Calculated properties

| compound | system | method | remark | distance from the attacked Zr to the leaving O [Å] | distance from the attacked Zr to the molecule's attacking H [Å] | distance from the molecule's attacking H to the transferred H [Å] | distance from the leaving O to the transferred H [Å] |
|---|---|---|---|---|---|---|---|
| non-crystalline Zr2Al2O7 | reaction Zr-O + H2 → Zr-H + H-O of one molecule with one Zr-O bond, at one 2.12 Å Zr–O bond chosen for a low-energy transition state, attacked Zr bonded to 6 O, leaving O bonded to 2 Al and 1 Zr at 108° and 130° to that bond, in the product | r2SCAN+rVV10 | a learned potential made the glass; other bonds change too; the attacked bond doesn't fully break | 2.28 | 2.27 | 1.56 | 1.00 |